First-principles data

With r²SCAN on r²SCAN+rVV10 geometries, we obtain for a surface Ir atom (bonded to 9 Ir, and to Cl of the adsorbate; 0.1 Å above the adsorbate-free surface's top heavy atom; one of 2 alike) beside intact adsorbed NbCl5 on pristine Ir(111) (coverage 0.98 per nm²) a ground-state q_Bader(Ir) of 0.10 e and a final-state Bader charge of Ir, including the core-hole charge of -0.07 e.